Computed values

According to WC, SiGe in I-4m2 has an energy of formation of 0.25 eV/atom.

According to revPBE, ZrNbO$_{4}$ in No. 115 (remark: doubtful: the average over energy may be far from the value at the Fermi level itself, and can even change the other way) has a density of states within about 0.2 eV of the Fermi level of 0.649 states/eV per atom.

At the DFT (PBEsol) level, cobalt monoaluminide (CoAl) in No. 166 (uniaxial strain ∥ [11$\bar{2}$0]: +1.5%) shows a lattice constant c of 11.50 Å, a density of 5.949 g/cm³, a mean distance to the nearest neighbour of 2.458 Å, a shortest distance from Al to its first shell of neighbours of 2.458 Å, a longest distance from Al to its first shell of neighbours of 2.722 Å and a mean transverse strain of -0.555 %. When unstrained CoAl (Pm-3m) is measured, the density is 6.1 g/cm³.

At the PET-OMat-S (machine-learned potential) level, Cs$_{2}$MoNaF$_{6}$ in No. 225 ((111)-plane biaxial strain: +2.4%) shows a volume of 19.0 Å³/atom.

At the Tersoff (force field) level, Ge3Si in P-6m2 (+3% uniaxial strain along [0001]) shows a volume of 22.4 Å³/atom.

At the revPBE level, a two-dimensional crystal of ordered TiS$_{1.5}$Se$_{0.5}$ shows an ionization energy of 6.06 eV.

According to DFT (PBE), GeSnO$_{3}$ in No. 38 (using the GeTiO$_{3}$ cell parameters) (remark: without LO-TO splitting) has a top optical phonon of 847 cm-1.

At the MACE-MPA-0 (machine-learned potential) level, YAl3N4 in Pm shows a volume of 12.4 Å³/atom.

According to optB88-vdW, C15 CaPd$_{2}$ (P = 1.5 GPa) has a density of states within about 0.2 eV of the Fermi level of 0.520 states/eV per atom.

At the PW91 level, TiNiCuGa in No. 99 (remark: doubtful: it includes the strain energy of another functional's geometry) shows an energy of formation of -0.26 eV/atom.

At the DFT (PBEsol) level, elemental iron (Fe) in No. 225 (remark: doubtful) shows a lattice constant a of 3.403 Å, a density of 9.409 g/cm³ and a mean distance to the nearest neighbour of 2.407 Å. Experiment gives Fe (Fm-3m) a = 3.591 Å (γ, fcc, 295 K). Experiment gives Fe (cubic) a density of 7.9 g/cm³.

According to DFT-LDA, a two-dimensional crystal of MnOBr has a theoretical band gap of 0.00 eV.

According to DFT-LDA, Nb$_{6}$CoCu in No. 200 (uniaxial strain ∥ [001]: +1.6%) has a volume of 15.7 Å³/atom.

According to DFT (PBEsol), germanium(IV) nitride (Ge$_{3}$N$_{4}$) in No. 159 ((0001) in-plane biaxial strain of -2.4%, no out-of-plane cell relaxation) has an energy relative to the unstrained cell of 19.29 meV/atom and a mean in-plane stress, positive in tension of -10.69 GPa.

At the B3LYP level, Al$_{3}$NP$_{2}$ in No. 156 ((0001)-plane biaxial strain: -3%) shows a theoretical band gap of 1.19 eV.

According to DFT (PBEsol), Ti$_{2}$CO$_{2}$ in No. 119 (remark: doubtful) has a mean electronic relative permittivity of 8.399.